PBE+D3(BJ) run on tetragonal ordered Ca0.5Sr0.5GeO3 (P4/mmm, tetragonal) finished: compression modulus = 161 GPa
GFN1-xTB (tight binding) run on beta-Si3N4 (P63/m), +2% biaxial strain in the (0001) plane, other dimensions held finished: me* = 1.25 mₑ; vs experiment: Si3N4 (amorphous): electron mass = 0.5 m_e (film, approximate value)
PET-OMat-S+D3(BJ) (machine-learned potential) run on YSc2N3 (P-3m1) finished: arithmetic mean of the Voigt and Reuss shear moduli = 143.2 GPa, Young's modulus (Voigt–Reuss–Hill average) = 341.8 GPa, elastic stiffness coefficient c11 = 371.8 GPa, elastic stiffness coefficient c12 = 93.85 GPa, elastic stiffness coefficient c13 = 88.72 GPa, elastic stiffness coefficient c33 = 387.0 GPa
PBEsol run on orthorhombic Mn4NiZn5 (Cmmm, orthorhombic), +2% equibiaxial strain in (001) finished: longest Mn–X distance (X = first-shell neighbor) = 3.103 Å, εzz (z normal to the (001) plane) = -3.118 %
PBEsol run on trigonal InAl2Sb3 (P3m1, trigonal), +1% strain applied along the [0001] axis finished: volume = 31.2 Å³ per atom
MACE-MPA-0 (machine-learned potential) run on orthorhombic CuRuPCl (Pmm2, orthorhombic) (remark: doubtful: it includes the strain energy of another functional's geometry) finished: ΔEf = -0.03 eV per atom
SevenNet-l3i5 (machine-learned potential) run on tetragonal HfSnN2F2 (P-4m2, tetragonal) (remark: doubtful: the cell is unstable against strain in DFT) finished: elastic stiffness coefficient c11 = 323.5 GPa, elastic stiffness coefficient c12 = 158.8 GPa, elastic stiffness coefficient c13 = 89.34 GPa, elastic stiffness coefficient c33 = 214.4 GPa, elastic stiffness coefficient c44 = -120.2 GPa
SevenNet-0 (machine-learned potential) run on tetragonal Sr2TiNbO6 (P4/mmm, tetragonal), +0.5% equibiaxial strain in (001) finished: E_strained − E_unstrained = 0.649 meV atom⁻¹, mean in-plane stress σ∥ (positive = tensile) = 1.572 GPa
r²SCAN+D4 run on nevskite (BiSe) (P-3m1) finished: elastic stiffness coefficient c44 = 19.69 GPa, isotropic Poisson ratio (VRH) = 0.280
PBEsol run on rhombohedral ordered ZnIn0.5Al1.5O4 (R-3m, rhombohedral) finished: calculated lowest direct band-gap energy E_dir = 2.899 eV
MACE-MPA-0 (machine-learned potential) run on rhombohedral Li2NbBiO6 (R3, rhombohedral) finished: lowest optical-branch frequency at the BZ center (negative for an imaginary mode) = 101.7 cm⁻¹
PBE run on cubic BAs finished: isotropic Poisson ratio (VRH) = 0.140, empirically estimated Vickers hardness = 18.88 GPa, aggregate compressional wave velocity VP = 7.661 km s⁻¹, polycrystalline transverse sound velocity = 4.957 km s⁻¹, Debye temperature (elastic) = 672.0 K; vs experiment: Poisson's ratio = 0.22 (cubic), microindentation hardness = 19 GPa (sphalerite, approximate value), Debye temperature = 800 K (zincblende)
PBEsol run on trigonal ordered Ga0.875Al0.125P (P3m1, trigonal), -3% equibiaxial strain in (0001), other strain components zero finished: calculated VBM–CBM gap = 1.11 eV
PBE0@PBE run on LiBiO3 (R-3c) finished: calculated VBM–CBM gap = 2.18 eV; vs experiment: LiBiO3 (Pccn): band gap = 1.63 eV
HSE06 run on tetragonal Ba2SnTiO6 (P4/mmm, tetragonal), Pmm2 starting configuration finished: calculated VBM–CBM gap = 3.74 eV
PBE+D4 run on orthorhombic ordered In0.5Ga0.5P0.75Sb0.25 (Amm2, orthorhombic) finished: volume = 24.8 Å³ per atom